- clean NiO(100) slab, etch step CCl4(g) → CCl3 (on 2 Ni) + Cl (on 1 Ni), where the CCl3 is held only through its Cl, with no bond from its C to the surface (CCl4 breaking its C-Cl bond), surface area of 1.38 nm² per cell: r2SCAN+rVV10 (remark: no Hubbard U) q_TS(Ni) of the reacting atom (Bader) 1.26 e, q_TS(O) of the reacting atom (Bader) -1.23 e, q_TS(C) of the reacting atom (Bader) 0.45 e, q_TS(Cl) of the reacting atom (Bader) -0.54 e